GaAl2P3 (space group I-4m2, #119); DFT-PBEsol; lowest optical phonon at the zone centre (negative if imaginary): 107.2 cm⁻¹; mean lattice thermal conductivity at 300 K: 39.40 W/(m K); lattice thermal conductivity across the c axis at 300 K: 43.94 W/(m K); mean lattice thermal conductivity at 300 K with a single isotope of each element: 40.21 W/(m K)